Simulation summary

Compound, Symmetry, System, Functional, Remark, Result, experiment
NaLi2C3, Imm2, -, PBEsol, -, static dielectric constant 7, -
TaNbCN, P3m1, -, MACE-MPA-0 (machine-learned potential), -, formation energy -0.6 eV per atom, -
Li₃SbO₄ (lithium orthoantimonate), I4/mmm, "(1 0 0) surface, 10.4 Å film", HSE06@PBE, -, ionization energy 7.1 eV, -
face-centered cubic platinum, -, "neutral interstitial hydrogen, 27-atom cell", PBEsol, -, density of states within about 0.4 eV of the Fermi level 1.397 states/eV per atom, -
GdY5, Amm2, -, r2SCAN, -, magnetic moment 1.8 μB per atom, -
fluorite-type Al₂Cu, Fm3̄m, "(1 1 0) surface, 10.1 Å film", PBEsol+D3, -, computed band gap 0.0 eV, "bulk Al2Cu (Al2Cu type, I4/mcm): band gap = 0 eV (a metal, no gap)"
Fe₅Pt₃Ni₄, Pm, -, LDA, doubtful: it includes the strain energy of another functional's geometry, formation energy -0.1 eV per atom, -
BeZn₂S₂Se, Imm2, "(0 1 0) surface, 5.6 Å film", PBEsol, -, electron affinity 3.6 eV, -
Mo (molybdenum), Im3̄m, "substitutional tantalum atom, 1 in 32", PBE, doubtful, substitution energy -0.5 eV, -
Ta₃Ga₂, -, "(100)-oriented slab, about 10 Å thick, with Pb for the outermost Ga", PBE, -, density of states within about 0.2 eV of the Fermi level 0.593 states/eV per atom, -
ordered Sn₀.₃₇₅Si₀.₁₂₅Ge₀.₅, P4̄3m, "gallium-for-silicon substitution, 1 in 4", PBEsol, -, lattice constant a 5.977 Å; mean distance from the doped site to its 4 nearest neighbours 2.485 Å; change in volume per atom 0.375 %, -
NbWS₄, P6̄m2, "phosphorus-for-sulfur substitution (next to 3 W), 25% P", r²SCAN+rVV10, -, density of states within about 0.4 eV of the Fermi level 0.138 states/eV per atom, -
Mo2Se3Te, P3m1, "neutral F interstitial, 24-atom cell", rev-vdW-DF2, -, largest shift of a host atom 0.398 Å, -
dhcp cobalt, P6₃/mmc, "(0001) surface, 9.9 Å film", WC, -, density of states within about 0.2 eV of the Fermi level 0.946 states/eV per atom; spin polarisation near the Fermi level -65.75 %; largest spin moment on one atom 1.715 μB, -
Sc₂AlN₃, Cmc2₁, "boron-for-aluminum substitution, 1 in 6", PBEsol, -, lattice constant a 10.69 Å; lattice constant b 6.041 Å; lattice constant c 4.493 Å; mean distance from the doped site to its 4 nearest neighbours 1.768 Å; change in volume per atom -0.291 %, -
Co₂PtPdSi₄, Pm, "nickel-for-cobalt substitution (next to 2 Co, 2 Pt and 6 Si), 1 in 8", r2SCAN, -, density of states within about 0.4 eV of the Fermi level 0.238 states/eV per atom, -
orthorhombic nickel monosilicide, Pnma, "(1 0 0) surface, 7.6 Å film", AM05, -, work function 4.6 eV, NiSi (Pnma): work function = 4.7 eV
Fe₂Ni, Cmme, "(1 1 0) surface, 5.8 Å film", PBEsol, doubtful: the cell's symmetry or starting geometry may have kept it from a lower structure, surface energy 2.8 J/m², -
ZrGe, Fm-3m, "(001) surface, 10.8 Å film", LDA, doubtful: it includes the strain energy of another functional's geometry, surface energy 1.2 J/m², -
ordered Hf₀.₅Zr₀.₅O₂, Pc, "neutral zirconium monovacancy, 24-atom cell", PBE, -, mean outward shift of the defect site's first shell of neighbours 0.252 Å; largest shift of a host atom 0.832 Å, -
LiCuS, P6₃/mmc, "(112̄0) surface, 3.9 Å film", r2SCAN, -, ionization energy 4.2 eV, -
FeCoPd, P3m1, -, PBEsol, -, computed band gap 0.0 eV, -
In₂GaPAs₂, Cm, -, PBEsol, without LO-TO splitting, highest zone-center phonon 339 cm⁻¹, -
Ba₂ZnBiSb, Ima2, -, LDA (VWN), doubtful: the gap is so narrow that the bands may be inverted, hole mass (harmonic mean over directions) 0.191 m_e, -
AuSbO₄, C2/c, -, PBE, -, mean distance from Sb to its 4 nearest neighbours 2.005 Å, -
SnSi₅C₄Ge₂, P1, "neutral silicon monovacancy (site 2 of 5), 24-atom cell", PBEsol, -, density of states within about 0.4 eV of the Fermi level 0.160 states/eV per atom, -
TiMo₃S₈, P6̄m2, -, PBEsol, -, density of states within about 0.4 eV of the Fermi level 0.148 states/eV per atom, -
TiCrSb₂, P3̄m1, "(112̄0) surface, 8.1 Å film", PBE, doubtful: it includes the strain energy of another functional's geometry, surface energy 1.1 J/m², -
SnPtSe₄, C2/m, "ultrathin sheet, 2 layers", r²SCAN+D3(BJ)-ATM, -, electron affinity 4.9 eV, -
Sc3AlN4, R-3m, -, PBE, -, lattice constant a 3.129 Å; lattice constant c 30.49 Å; density 4.199 g/cm³; mean distance to the nearest neighbour 2.196 Å; mean distance from Al to its 6 nearest neighbours 2.131 Å, -
WO₃ (tungstic oxide), P4̄2₁m, "neutral oxygen self-interstitial, 32-atom cell", LDA, doubtful, largest spin moment on one atom 1.422 μB, -
Sc₃AlO₆, R3, -, PBEsol, doubtful, hole mass (harmonic mean over directions) 1.343 m_e, -